beta-gallium(III) oxide (C2/m), Ag_Ga, 6-fold O-coordinated Ga site, mean distance 2.00 Å, total magnetic moment 1 μB for q = +1 and 2 μB for q = 0 | HISS (remark: the host also self-traps holes; such values missed their lab check) | vertical emission energy if radiative (hole capture at charge 0) 0.35 eV | vertical photoionization energy (hole release from charge +1) 2.55 eV
hexagonal gallium(III) nitride, Nᵢ, M_tot = 1 μ_B at q = 0, M_tot = 0 μ_B at q = -1 | HISS (remark: such values missed their lab check) | vertical emission energy if radiative (electron capture at charge 0) 0.26 eV | vertical photoionization energy (electron release from charge -1) 1.83 eV | vertical emission energy if radiative (hole capture at charge -1) 2.23 eV | vertical photoionization energy (hole release from charge 0) 3.79 eV
monoclinic zirconium dioxide (P2₁/c), Ge_Zr, M_tot = 0 μ_B at q = 0, M_tot = 1 μ_B at q = -1 | HISS (remark: one charge is never the lowest (negative U); the host also self-traps holes; such values missed their lab check) | vertical emission energy if radiative (hole capture at charge -1) 2.42 eV
monoclinic hafnia (P2₁/c), Nb_Hf, M_tot = 0 μ_B at q = +1, M_tot = 1 μ_B at q = 0 | DD-r²SCAN (remark: the host also self-traps holes; such values missed their lab check) | vertical emission energy if radiative (hole capture at charge 0) 3.16 eV | vertical photoionization energy (hole release from charge +1) 5.09 eV
beta-silicon nitride (P6₃/m), (Hᵢ + B_Si) complex, net spin moment: 1 μB for charge -1, 0 μB for charge -2, metastable defect configuration for charge -1 | DD-r²SCAN (remark: it has rearranged away from the named sites; one charge is never the lowest (negative U); the pair isn't bound at some charges; such values missed their lab check) | vertical emission energy if radiative (electron capture at charge -1) 3.16 eV | vertical photoionization energy (electron release from charge -2) 5.11 eV | vertical emission energy if radiative (hole capture at charge -2) 1.84 eV | vertical photoionization energy (hole release from charge -1) 3.79 eV
C (Fd-3m), As on C's site, net spin 0 μB at charge +1 and 1 μB at charge 0 | DD-r²SCAN (remark: such values missed their lab check) | vertical emission energy if radiative (electron capture at charge +1) 0.24 eV | vertical photoionization energy (electron release from charge 0) 0.51 eV | vertical emission energy if radiative (hole capture at charge 0) 5.08 eV | vertical photoionization energy (hole release from charge +1) 5.34 eV
alpha-quartz silicon dioxide, (Hᵢ + Mg_Si) complex, M_tot = 1 μ_B at q = +2, M_tot = 0 μ_B at q = +1 | HSE (remark: it has rearranged away from the named sites; the same atoms are lower as another defect; such energies were too low in their lab check) | vertical emission energy if radiative (electron capture at charge +2) 5.77 eV | vertical photoionization energy (hole release from charge +2) 2.06 eV
4H-silicon carbide (P6₃mc), Agᵢ, net spin moment: 1 μB for charge 0, 0 μB for charge -1, metastable defect configuration for charge -1 | HISS (remark: one charge is never the lowest (negative U); such values missed their lab check) | vertical emission energy if radiative (electron capture at charge 0) 0.21 eV | vertical photoionization energy (electron release from charge -1) 1.28 eV | vertical emission energy if radiative (hole capture at charge -1) 2.41 eV | vertical photoionization energy (hole release from charge 0) 3.47 eV
InGaZnO₄ (IGZO) (P2/m), (Va_In + Li_Zn) complex, cation-ordered structure, In site coordinated by 6 O, average distance 2.19 Å, total magnetic moment 2 μB for q = 0 and 1 μB for q = -1 | DD-r²SCAN (remark: the same atoms are lower as another defect; such values missed their lab check) | vertical emission energy if radiative (electron capture at charge 0) 1.08 eV | vertical photoionization energy (electron release from charge -1) 3.54 eV | vertical emission energy if radiative (hole capture at charge -1) 0.54 eV | vertical photoionization energy (hole release from charge 0) 3.01 eV
sinoite (disilicon dinitride oxide), Zn_Si, net spin moment: 2 μB for charge 0, 1 μB for charge -1, metastable defect configuration for charge -1 | HISS (remark: such values missed their lab check) | vertical emission energy if radiative (electron capture at charge 0) 4.57 eV | vertical photoionization energy (electron release from charge -1) 6.70 eV | vertical emission energy if radiative (hole capture at charge -1) 0.73 eV | vertical photoionization energy (hole release from charge 0) 2.86 eV
wurtzite AlN (P63mc), Ge on N's site, net spin 3 μB at charge +2 and 2 μB at charge +1 | r²SCAN (remark: such energies were too low in their lab check) | vertical emission energy if radiative (electron capture at charge +2) 2.95 eV | vertical photoionization energy (electron release from charge +1) 4.37 eV | vertical emission energy if radiative (hole capture at charge +1) 0.53 eV | vertical photoionization energy (hole release from charge +2) 1.95 eV
diamond cubic silicon, (Liᵢ + Va_Si) complex, M_tot = 2 μ_B at q = +1, M_tot = 3 μ_B at q = 0 | r²SCAN (remark: the spin is unsure; such energies were too low in their lab check) | vertical emission energy if radiative (electron capture at charge +1) 0.63 eV | vertical photoionization energy (hole release from charge +1) 0.15 eV